Simulation summary

Q: What does r²SCAN+rVV10 give for the Be (0001) [P6_3/mmc]/AgGaTe2 (110) [I-42d] interface (remark: this method failed a lab check: work of separation)?
A: The ideal work of separation is 0.86 J/m^2.

Q: What does r²SCAN+rVV10 give for Bi(0001) on NbO(110) (niobium monoxide structure)?
A: The ideal work of separation is 1.60 J/m^2, the contact angle θ is 0 ° and the interfacial distance is 1.75 Å.